Computed values

We ran r2SCAN+rVV10 on an F atom (in F5Mo; bonded to Mo, and to Cu of the surface; F-Mo 2.04 Å, F-surface Cu 2.09 Å; one of 2 alike) of the adsorbed product of the step MoF6 → MoF5* + F* on pristine Cu(111) (coverage 1.14 per nm²) (remark: may be in another magnetic state; the product may have lower forms) and found that its height relative to the topmost heavy atom of the surface before adsorption is 2.0 Å.